Simulation summary

ruthenium (P6_3/mmc), cleavage fracture on a (0001) plane decorated with Sc_Ru substitutional defects, 3.95 Sc atoms/nm² (1 per 4 primitive surface cells), charge-neutral supercell, cleaved between atomic layers 2.13 Å apart / DFT-r2SCAN (remark: not checked against measurements) / change in unrelaxed cleavage energy per Sc atom with respect to the pristine crystal -0.81 eV / critical cleavage stress σ_c for rigid separation 35.0 GPa / relative change in maximum cleavage stress compared with the pristine crystal -11.7 %